Holes in δ′-SrSiO3 (space group P21/c) was studied in r2SCAN with spin–orbit coupling (remark: The holes are so heavy that they may hop rather than move in bands, which the calculation assumes), where its highest power factor over relaxation time (300 K) equals 7.1 ×10¹⁰ W/(m K² s), its highest power factor over relaxation time (600 K) equals 6.7 ×10¹⁰ W/(m K² s) and its highest power factor over relaxation time (900 K) equals 6.1 ×10¹⁰ W/(m K² s).

rhombohedral Ag₃Bi₃SnS₈ (space group R3̄m) was studied in DFT (r2SCAN) (remark: without LO-TO splitting), where its top optical phonon equals 269 cm⁻¹.

Within DFT (r2SCAN), trigonal Ba₃ZnRu₂O₉ (space group P3̄m1) (T = 600 K) is found to have a frequency below which heat is carried (50%) of 69 cm-1 and a frequency below which heat is carried (90%) of 249 cm-1.

Within HSE06 with spin–orbit coupling, conduction electrons in triclinic CaP₃ (space group P1̄) is found to have a highest power factor over relaxation time (300 K) of 1.8 ×10¹⁰ W/(m K² s), a highest power factor over relaxation time (600 K) of 5.2 ×10¹⁰ W/(m K² s) and a highest power factor over relaxation time (900 K) of 13 ×10¹⁰ W/(m K² s).

Within r2SCAN+rVV10, triclinic SrPS₄ (space group P1̄) (T = 300 K) is found to have a frequency below which heat is carried (50%) of 31 cm-1 and a frequency below which heat is carried (90%) of 128 cm-1.

Within DFT (r2SCAN), YP5O14 (space group C2/c) (remark: without LO-TO splitting) is found to have a top optical phonon of 1401 cm⁻¹.

Within DFT (r2SCAN), orthorhombic SrTb₂S₄ (space group Pnma) (T = 600 K) is found to have a frequency below which heat is carried (50%) of 41 cm-1 and a frequency below which heat is carried (90%) of 106 cm-1.

Ga2S3 (space group Cmc21) (at 300 K) was studied in r2SCAN+rVV10, where its cubic forces at classical thermal displacements percent of harmonic equals 16, its four phonon percent of heat carrying phonons scattering equals 6 and its tunnelling percent of conductivity equals 5.

Within r2SCAN+U, monoclinic Ca₂NiCoSi₄O₁₂ (space group C2) is found to have a rms displacement along one axis at 298 K (Ca) of 0.085 Å, a rms displacement along one axis at 298 K (Ni) of 0.067 Å, a rms displacement along one axis at 298 K (Co) of 0.069 Å, a rms displacement along one axis at 298 K (Si) of 0.062 Å and a rms displacement along one axis at 298 K (O) of 0.079 Å.

Within DFT (r2SCAN), rhombohedral Ag₂TiI₆O₁₈ (space group R3̄) is found to have a rms displacement at 298 K (Ag, c) of 0.236 Å, a rms displacement at 298 K (Ag, perpendicular to c) of 0.157 Å, a rms displacement at 298 K (Ti, c) of 0.118 Å, a rms displacement at 298 K (Ti, perpendicular to c) of 0.103 Å, a rms displacement at 298 K (I, c) of 0.101 Å and a rms displacement at 298 K (I, perpendicular to c) of 0.102 Å.

Within r2SCAN with spin–orbit coupling, hole carriers in monoclinic VP₂ (space group C2/m) (remark: The undoped crystal's own electrons and holes change the coefficient by 10 μV/K or more up to 10²¹ per cm³ at 300 K, up to 10²¹ at 600 K and up to 10²¹ at 900 K, and the second set's often at heavier doping and lower temperature too. Those values, of which some even have their sign reversed, hang on the overlap, and on giving electrons and holes the same relaxation time. r2SCAN can close a real gap. HSE06 gives these bands no gap) is found to have a Seebeck coefficient at 300 K (doping 1e+18 per cm³) of 0 μV/K, a Seebeck coefficient at 300 K (doping 1e+19 per cm³) of 1 μV/K, a Seebeck coefficient at 300 K (doping 1e+20 per cm³) of 9 μV/K and a Seebeck coefficient at 300 K (doping 1e+21 per cm³) of 31 μV/K.

Electrons in Ba2ZnN2 (space group I4/mmm) was studied in HSE06 with spin–orbit coupling, where its highest power factor over relaxation time (300 K) equals 8.8 ×10¹⁰ W/(m K² s), its highest power factor over relaxation time (600 K) equals 25 ×10¹⁰ W/(m K² s) and its highest power factor over relaxation time (900 K) equals 44 ×10¹⁰ W/(m K² s).

double perovskite La₂CoTiO₆ (T = 600 K) was studied in r2SCAN+U, where its cubic forces at classical thermal displacements percent of harmonic equals 20, its four phonon percent of heat carrying phonons scattering equals 9 and its tunnelling percent of conductivity equals 30.

Conduction electrons in orthorhombic Mg₂(BO₃)F (space group Pnma) was studied in HSE06 with spin–orbit coupling, where its highest power factor over relaxation time (300 K) equals 2.9 ×10¹⁰ W/(m K² s), its highest power factor over relaxation time (600 K) equals 8.1 ×10¹⁰ W/(m K² s) and its highest power factor over relaxation time (900 K) equals 15 ×10¹⁰ W/(m K² s).

Within HSE06 with spin–orbit coupling, hole carriers in monoclinic Rb₃VO(CO₃)(O₂)₂ (space group Cm) (remark: The holes are so heavy that they may hop rather than move in bands, which the calculation assumes) is found to have a Seebeck coefficient at 600 K (doping 1e+18 per cm³) of 790 μV/K, a Seebeck coefficient at 600 K (doping 1e+19 per cm³) of 592 μV/K, a Seebeck coefficient at 600 K (doping 1e+20 per cm³) of 392 μV/K and a Seebeck coefficient at 600 K (doping 1e+21 per cm³) of 186 μV/K.

monoclinic ZnCoF₄ (space group P2₁/c) was studied in r2SCAN+U, where its mean phonon frequency (Zn) equals 191 cm-1, its mean phonon frequency (Co) equals 221 cm-1 and its mean phonon frequency (F) equals 292 cm-1.